Computed values

At the ωB97X-D3(BJ) level, gaseous W(CO)4(N2)⁻ (doublet, anion of: tetracarbonyl(dinitrogen)tungsten) shows a largest angle subtended at W by C and N of 172 deg.
According to DFT (r2SCAN), a complex of a substitutional Sb atom and Cl in an interstitial position in diamond cubic Si (Fd-3m) (total spin moment of 1 μB in the +1 charge state and 0 μB in the 0 charge state, with a metastable structure in the 0 charge state) (remark: one charge is never the lowest (negative U); the pair isn't bound at some charges; such energies were too low in their lab check) has an E_abs for electron photoemission to the conduction band from q = 0 (vertical) of 0.49 eV and a vertical emission energy for radiative capture of a hole by the defect in charge state 0 of 0.29 eV.
According to HSE06 on r2SCAN geometries, SiGe (F-43m) with Sb replacing 1.56% of the Ge atoms (3.7×10²⁰ cm⁻³) (ordered alloy, neutral dopants in a periodic supercell, undoped r2SCAN lattice parameters, without SOC) (remark: this method missed its lab check) has an ε_F − ε_v of 1.223 eV, an electron optical mass of 0.324 mₑ and an unscreened Drude plasma energy of 1.25 eV.
At the optB88-vdW on rev-vdW-DF2 geometries level, an ordered monolayer of the thiol C12H23F3S (R-SH → RS* + ½ H2, R = 12,12,12-trifluorododecyl) on pristine Cu(100) (3.94 molecules per square nanometre, with 1 in the computational cell) (remark: not checked against measurements; without the metal adatoms that real thiolates bind) shows an average reaction energy per adsorbate (uncoated surface and gas as reference, negative = favourable) of -2.85 eV.
At the PBE0-D3(BJ)/SMD//B3LYP-D4 level, the cleavage of the Si–O bond in SiF3-OSi(CH3)3 (a model cluster for a silylated oxide or low-k dielectric) by aqueous HF2⁻ (3 extra explicit H2O, [etchant] = 1 M, associative pathway) (remark: this method missed its lab check; rough, as its top isn't a saddle) shows a free energy of activation ΔG_act (25 °C, max. rise from reactants or any prior minimum) of 34.1 kJ/mol and a log10 k (Eyring, per bond, k in s⁻¹, 25 °C, 1 M etchant) of 6.8.
At the HSE06 on r2SCAN geometries level, an O atom (bonded to 3 In and 1 Ga; 3.04 Å from the defect) (the lower in coupling of 2 such) at an O vacancy holding one H (charge +1; as H on metal; the missing O was bonded to 2 Ga and 1 Zn; nearest metals Ga at 1.8 Å, Ga at 2.1 Å, Zn at 2.7 Å, In at 3.6 Å and In at 3.9 Å) in amorphous InGaZnO4 with a low mass density of 5.24 g cm⁻³ (remark: such values missed their lab check; a learned potential made the glass) shows a nuclear quadrupole coupling constant C_Q of ¹⁷O of -2.28 MHz.
According to ωB97X-D3(BJ), gaseous MoCl5(NCO)⁻ (doublet, anion of: pentachloro(isocyanato)molybdenum) has a maximum Hirshfeld atomic spin population for Cl of 0.06 and a Hirshfeld spin population on the isocyanato ligand of -0.01.
According to RPBE, 6-atom tantalum cluster on the (0001) surface of ruthenium (no reaction with the surface) (remark: the same calculation in r2SCAN+rVV10 missed its lab check; a larger cell may hold a lower, longer shape) has an energy of the heaped or upright form less the flat-lying form of 1.22 eV.
At the rev-vdW-DF2 level, cyclo[CCHCHCHCHCH](ads) on Pt(111) (remark: this method missed its lab check) shows a ΔE_form (ref. CH4(g) and H2(g)) of 5.66 eV.
According to CCSD(T)//ωB97X-D3(BJ), electron-impact ion-pair formation from gas-phase MoO2Br giving MoO2⁺ and Br⁻ (remark: not checked against measurements; some of this molecule's thresholds have a large triples correction) has a thermodynamic threshold (T = 0 K) of 9.18 eV.
According to transition-state theory on ωB97M-V//r2SCAN+rVV10, the reaction Ru(tmm)(CO)3 → Ru(tmm)(CO)2* + CO (Ru(tmm)(CO)3 = tricarbonyl(trimethylenemethane)ruthenium) at a full inhibitor layer of methanesulfonic acid (bound by MeSO3H + OH* → CH3SO3* + H2O; 3.4 per nm²) on amorphous SiO2 with 4.1 OH per nm² (1.45 nm² cell, gas at 10 Pa) (remark: not checked against measurements; from a constrained structure, not a true saddle; one patch of a glass that a learned potential made; the constraint may raise the top; the slab has a lower form; with estimated vibrations) has a log10 of net reaction events per site per second at 150 °C, disregarding competing reactions of -30.6, a log10 of net reaction events per site per second at 250 °C, disregarding competing reactions of -25.1 and a log10 of net reaction events per site per second at 350 °C, disregarding competing reactions of -21.3.
At the DFT (r2SCAN) level, N in an interstitial position in Mo3Si (Pm-3n) (remark: not checked against measurements) shows a defect formation energy relative to the lowest-energy N site at the Mo-rich limit where a native defect becomes spontaneous of 0.20 eV, a defect formation energy relative to the lowest-energy N site at the Si-rich limit where a native defect becomes spontaneous of 0.13 eV and a formation energy relative to the most stable N site, at the midpoint of the chemical potential range of 0.00 eV.